First-principles data

According to transition-state theory on HSE06-D3(BJ)//r2SCAN+rVV10, the reaction [C5H13O2Si]* + Ru(tmm)(CO)3 → [C5H13O2Si]Ru(tmm)(CO)2* + CO (Ru(tmm)(CO)3 = tricarbonyl(trimethylenemethane)ruthenium) at a full inhibitor layer of trimethoxy(propyl)silane (bound by Si(nPr)(OMe)3 + H* → SiC5H13O2* + CH4O; 1.6 per nm²), less one molecule per cell, on a-Ta₂O₅ (4.7 OH/nm²) (1.27 nm² periodic slab, gas held at 10 Pa) (remark: not checked against measurements; an unconfirmed saddle; one patch of a glass that a learned potential made; the slab has a lower form; with estimated vibrations) has a log10 of the net rate per site in s⁻¹ at 150 °C, ignoring competing reactions of -17.1, a log10 of the net rate per site in s⁻¹ at 250 °C, ignoring competing reactions of -14.0 and a log10 of the net rate per site in s⁻¹ at 350 °C, ignoring competing reactions of -11.9.
At the r2SCAN meta-GGA level, V_O defect in the interface region of a-HfO₂ on a-In₃GaZn₂O₈ (0.0 Å into the amorphous HfO2 from interface 2, total charge 0, reaction: the O vacancy + H2 → 2 H on its cations) (remark: one path at one site in one model; may include a change elsewhere in the stack; an end point may not be fully relaxed; only H's modes are counted; not checked against measurements) shows a vibrational zero-point term in the forward activation barrier for ¹H of -0.114 eV, a ZPE correction to Ea,fwd with D in place of H of -0.081 eV, a zero-point shift of the backward barrier, protium of -0.058 eV, a zero-point contribution to the barrier of the back reaction with deuterium of -0.041 eV, a ZPE correction to the reaction energy (H) of -0.056 eV and a ZPE(final state) − ZPE(initial state), D isotope of -0.040 eV.
According to rev-vdW-DF2, the MoCl* + H* → Mo* + HCl* step on the Si-terminated (110) facet of Mo₅Si₃ (remark: this method missed its lab check; the saddle is mainly another motion than the bond's breaking) has an energy barrier measured from the isolated adsorbed reactants of 2.51 eV.
At the HSE06 on r2SCAN+rVV10 geometries level, the 180° domain wall on (010) in polar orthorhombic (Pca21) Zr0.986Si0.014O2 (with the tetragonal pattern kept and the polar layers in register, one random arrangement of 216 sites) (remark: not checked against measurements; a lower form on the path isn't counted) shows a DW energy of 201 mJ/m².
At the rev-vdW-DF2//r2SCAN+rVV10 level, the reaction OH* + BuSH → SBu* + H2O (BuSH = butanethiol) on Si0.5Ge0.5(100), with OH on each dimer's Si and H on its Ge, on alternate sides of the row (1.22 nm² supercell) (remark: r2SCAN+rVV10 missed its lab check on barriers; one random arrangement of the alloy) shows an activation energy from the adsorbed state of 1.27 eV and an ETS relative to the separated reactants of 0.64 eV.
According to DLPNO-CCSD(T)/CBS//B3LYP-D4 plus ωB97M-V/SMD solvation, the formation of SiH₃(OH) and GeF₂(OH)₂ from HF and GeF(OH)₂(OSiH₃) in aqueous solution (1 M in pure H2O, no dissociation, no explicit solvent waters) (remark: checked against only a few measurements; the continuum hydrates HF too weakly) has a free-energy change ΔG from reactants to products at 25 °C of -12.5 kJ/mol.
At the a collision-limit estimate on PBE0-D3(BJ) level, the gas-phase reaction SnMe3Br → SnMe2Br + Me (remark: not checked against measurements) shows an upper limit of log10 k∞ (k∞ in s⁻¹) at 200 °C of -12.1, an upper limit of log10 k∞ (k∞ in s⁻¹) at 300 °C of -6.7 and an upper limit of log10 k∞ (k∞ in s⁻¹) at 400 °C of -2.9.
At the RPBE//r2SCAN+rVV10 level, the reaction NiBr2* → Ni vacancy + NiBr2(g) at a top Ni atom (originally bonded to 5 Cl) on NiCl2(10-14) (1.44 nm² cell) (remark: not checked against measurements) shows an energy to desorb the etch product of 1.24 eV.
According to scalar-relativistic r2SCAN, a two-atom system of uncharged Co and Ru in free space (spin-polarized (unrestricted), lowest state found) has a number of unpaired electrons (nα − nβ) at r = 0.3 Å of 1, a number of unpaired electrons (nα − nβ) at r = 0.35 Å of 3, a number of unpaired electrons (nα − nβ) at r = 0.4 Å of 3, a number of unpaired electrons (nα − nβ) at r = 0.45 Å of 3, a number of unpaired electrons (nα − nβ) at r = 0.5 Å of 3 and a number of unpaired electrons (nα − nβ) at r = 0.6 Å of 3.
At the ωB97M-V//ωB97X-D3(BJ) level, the gas-phase dissociation GaCl(NMe2)2⁻ → Ga(NMe2)2 + Cl⁻ (remark: not checked against measurements) shows a dissociation energy at 0 K of 1.61 eV.
At the r2SCAN+rVV10 level, an isolated slab with 6 metal-atom layers built from bulk ferroelectric Pca21 ZrO₂ in the (010) orientation (c as the polar axis, uptake of 2 NH₃ per surface in a 27 Å² cell) (remark: not checked against measurements; sensitive to the arrangement of H; the k-mesh can miss a band edge) shows an ionisation potential averaged over the two faces of 4.90 eV, an EA (average of both surfaces) of 0.89 eV and a calculated bandgap energy (counting any surface states) of 4.02 eV.
At the r2SCAN+rVV10 level, aluminum replacing hafnium paired with a vacancy of oxygen at the 180-degree domain wall on (010) in polar orthorhombic (Pca21) HfO₂ (tetragonal mode preserved across the wall, polar layers in registry, charge state +1, defect pair at (0, 0, 0) and (0.25, -0.25, 0.25) in the nonpolar parent cell, 3-fold coordinated O site, one pair per 53 Å² of wall, wall motion with O remaining inside its cation tetrahedron) (remark: not checked against measurements) shows a barrier to domain-wall motion in the defect-free reference, same wall area of 0.264 eV.
According to r2SCAN+rVV10, a shorted capacitor of tetragonal (P4mm) KNbO3 (001) between Ni-ended NiAl(001) electrodes (17 cation planes thick, ending in KO, CsCl-type NiAl strained to fit the film, abrupt single-domain model) (remark: not checked against measurements) has a mid-film ε⊥ (vs. bulk clamped to the film's in-plane lattice) of -0.9 % and a mean bulk cation–anion polar displacement along the out-of-plane direction of 0.14 Å.
At the scalar-relativistic LDA level, a two-atom system of uncharged Sn and Ir in free space (lowest electronic state found, relative to the separated-atom limit) (remark: not checked against measurements; lacks spin-orbit coupling, which matters here) shows a potential energy of interaction with the atoms 1.1 Å apart of 189.3 eV, a potential energy of interaction with the atoms 1.2 Å apart of 120.9 eV, a potential energy of interaction with the atoms 1.3 Å apart of 76.98 eV, a potential energy of interaction with the atoms 1.4 Å apart of 47.68 eV, a potential energy of interaction with the atoms 1.5 Å apart of 28.62 eV and a potential energy of interaction with the atoms 1.6 Å apart of 16.21 eV.
At the r2SCAN meta-GGA level, the Ti-C pair (Ti on Al's site and interstitial C) in CuAl2 (I4/mcm) (θ phase structure, 96-site supercell, 2.01 Å apart, sharing 2 host neighbours, C beside 2 Al and 2 Cu) shows a shortest carbon-aluminum distance of 1.97 Å.
According to DD-RSH-CAM, a Pd-for-Si substitution in 3C-carborundum has a shortest Pd–C separation, defect charge +2 of 2.01 Å, a magnitude of the Pd displacement from its lattice site for defect charge +2 of 0.01 Å, a shortest Pd–C separation, defect charge +1 of 2.02 Å, a magnitude of the Pd displacement from its lattice site for defect charge +1 of 0.03 Å, a shortest Pd–C separation, defect charge 0 of 2.01 Å and a magnitude of the Pd displacement from its lattice site for defect charge 0 of 0.00 Å.
At the BEEF-vdW on rescaled rev-vdW-DF2 geometries level, B in place of one Mo atom 0.7 Å below the stepped Mo(321) surface (remark: the same calculation in rev-vdW-DF2 missed its lab check on pure metals) shows a substitutional incorporation energy (B source: gaseous BH₃ minus 3/2 H₂, Mo sink: crystalline Mo) of -0.30 eV and a ΔE_seg (this site minus the equivalent site at 4.0 Å depth) of -1.43 eV.
According to dielectric-dependent range-separated hybrid r2SCAN, a vanadium substituent on the S sublattice of unsupported monolayer 2H-WS₂ has a preferred charge state when the Fermi level lies at the middle of the band gap of 0.00 e, a stable charge state, max. of 1 e and a lower limit of the stable charge-state range of -1 e.
According to r2SCAN meta-GGA, Bi-doped 3C-SiC (F-43m) with 6.25% of the C sites substituted (3.0×10²¹ cm⁻³) (periodically doped with neutral impurities, r2SCAN cell parameters from before doping, excluding SOC) (remark: not checked against measurements) has a calculated intrinsic band gap of the host material of 1.720 eV.
At the DFT (PBEsol) level, the band of the antisymmetric N-H stretch of weakly hydrogen-bonded NH2 bonded to Si (4 modes per cell) at the reacting site before the step N-H* + SiMe3(NMe2) → N-SiMe2(NMe2)* + CH4 on (0001) face of beta-Si₃N₄ carrying 6.0 NH₂ sites and 6.0 NH sites per nm² (cell area 1.5 nm²) (remark: not checked against measurements) shows an IR intensity per cell with the field normal to the surface of 30 km/mol.
According to r2SCAN+rVV10, a nonpolar o-phase (Pbcn) HfO₂ (100) film with 6 layers of metal ions and vacuum on both sides (indexing cell: 4.9 × 5.7 × 5.2 Å, surface substitution: O → 2 F, count on each face: 1 per 30 Å² cell) (remark: not checked against measurements) has an average cation Bader charge in cation layer 1 from the surface (averaged over both surfaces) of 2.65 e, an average cation Bader charge in cation layer 2 from the surface (averaged over both surfaces) of 2.66 e and an average cation Bader charge in cation layer 3 from the surface (averaged over both surfaces) of 2.67 e.
At the optB86b-vdW level, a stack of α-In2Se3-type Ga2Se3 (fourfold side up), α-In2Se3-type Ga2Se3 (fourfold side down) and α-In2Se3-type Ga2Se3 (fourfold side up) (bottom to top) in AcBbA BcCaB CbAaC stacking (registry given bottom first, anions in caps) (remark: not checked against measurements) shows an interlayer gap d between layers 1 and 2 from the bottom, measured between facing atomic planes of 3.210 Å and an interlayer gap d between layers 2 and 3 from the bottom, measured between facing atomic planes of 3.093 Å.
At the rev-vdW-DF2 level, c-CH(SiCl₂)CHCHCHCH adsorbed on TiSi(210) with Si termination (cell axes b < c < a) shows a sum of net atomic Bader charges over the adsorbate of -0.79 e, a work function shift on adsorption at 1 adsorbate per 0.97 nm² of -0.20 eV and a wavenumber of the stiffest harmonic adsorbate mode of 3134 cm-1.
According to RPBE, the coincidence interface of Si-terminated NiSi2(111) with Si-terminated 3C-SiC(111) (matched at 9:13 surface cells, rotated by 13.9°, SiC strained by 2.9% and 2.9%) (remark: not checked against measurements; an idealized interface) has a W_sep, cleavage plane in NiSi₂ behind its interfacial layer of 1.73 J/m2.
At the DFT (PBEsol) level, the (3 1̄ 1) surface plane of copper (Cu) (Fm3̄m, No. 225) (unreconstructed (100) vicinal) (remark: not checked against measurements) shows a work function of 4.52 eV.
According to HSE06 on r2SCAN geometries, a Zn atom (neighbours O at 1.90, 1.92, 2.00 and 2.23 Å; H at 1.76 Å; nearest metal Zn at 2.82 Å; 1.76 Å from the defect) at interstitial H (charge 0; as H on metal; nearest metals Zn at 1.7 Å, Zn at 1.8 Å, Ga at 2.9 Å, Ga at 3.0 Å and In at 3.1 Å) in a-In–Ga–Zn–O with cation ratio In:Ga:Zn = 1:4:1 (remark: a learned potential made the glass; the structure isn't a minimum in HSE06; the isotropic part lacks core polarization; this form is never the stable one in HSE06) has a contact hyperfine coupling to the Zn-67 nucleus of -49.9 MHz, a smallest-magnitude ⁶⁷Zn A-tensor principal component of -32.0 MHz, a principal ⁶⁷Zn hyperfine coupling constant of intermediate magnitude of -54.6 MHz and a zinc-67 principal hyperfine parameter A of largest magnitude of -63.2 MHz.
According to r2SCAN ΔSCF on HSE06 geometries, a Si atom (bonded to 2 Ge at 2.40 Å and 1 Si at 2.40 Å; 0.0 Å from the defect's centre; 0.3 Å into the Si0.75Ge0.25 from the Si0.75Ge0.25/SiO2 interface at the channel's lower face) at a Si dangling bond (backed by two Ge and one Si) (charge -1; 0.3 Å into the Si0.75Ge0.25 from the Si0.75Ge0.25/SiO2 interface at the channel's lower face) in a stack of HfO₂/SiO₂ on s-Si₀.₇₅Ge₀.₂₅(001) (pseudomorphic to Si) (remark: atoms' shifts narrowly missed their lab check; one small model of the interface; the alloy is an ordered stand-in; the frozen core made Si's shifts 12% too large in test molecules) has a Si 2p binding energy minus its average over interior sites of the Si₀.₇₅Ge₀.₂₅ without the defect of -1.33 eV.
At the r2SCAN meta-GGA level, SrMg (Pm3̄m, No. 221) (after r2SCAN structural relaxation) shows an average Fermi velocity of 6.48 ×10⁵ m/s.
At the scalar-relativistic r2SCAN level, a two-atom system of uncharged Ca and Lu in free space (lab energies for Ca on stationary Lu, classical scattering off the repulsive wall of the lowest electronic state found) (remark: not checked against measurements) shows a cross-section for nuclear stopping at an energy of 123 eV of 158 eV Å², a cross-section for nuclear stopping at an energy of 369 eV of 290 eV Å², a cross-section for nuclear stopping at an energy of 1229 eV of 525 eV Å² and a cross-section for nuclear stopping at an energy of 3687 eV of 826 eV Å².
At the rev-vdW-DF2 level, Zr3Al2 (P42/mnm) shows a closest Al–Al separation of 2.615 Å, a shortest aluminum-zirconium distance of 2.780 Å and a closest Zr–Zr separation of 3.257 Å.
According to r2SCAN+rVV10, an unsupported 12-cation-layer slab model of the (101̄0) surface of α-Al₂O₃ (corundum, R3̄c) (6 adsorbed HF per face per 62 Å² surface unit cell, indices based on a 4.8 × 4.8 × 13.0 Å unit cell) (remark: not checked against measurements) has a mean bond length in cation plane 1 from each surface, averaged over both sides of 1.847 Å, a mean bond length in cation plane 2 from each surface, averaged over both sides of 1.883 Å, a mean bond length in cation plane 3 from each surface, averaged over both sides of 1.900 Å, a mean bond length in cation plane 4 from each surface, averaged over both sides of 1.899 Å, a mean bond length in cation plane 5 from each surface, averaged over both sides of 1.899 Å and a mean bond length in cation plane 6 from each surface, averaged over both sides of 1.898 Å.
According to ωB97M(2)//PBE0-D3(BJ), the gas-phase reaction Ti(NMe2)4 + HF → TiF(NMe2)3 + HNMe2 (remark: not checked against measurements; the reactants first form a complex; the barrier from the reactants' complex may be much higher) has a single-step enthalpy barrier at 298 K from separated reactants of -40.3 kJ/mol.